an AlNbO4(010) slab (Pnc2) (9.2-Å-thick slab) was studied in PBEsol, where its ionization potential equals 7.31 eV.